Computed values

CaAu2Ga3 [C2/m]
functional: DFT (r2SCAN)
Drude plasma frequency: 4.60 eV
rms electron group velocity at E_F: 6.75 ×10⁵ m/s
resistivity–mean free path product (ρλ): 17.0 ×10⁻¹⁶ Ω m²
lowest Drude plasma frequency: 3.42 eV
max. plasma freq.: 5.82 eV
resistivity–mean free path product along the best axis: 11.3 ×10⁻¹⁶ Ω m²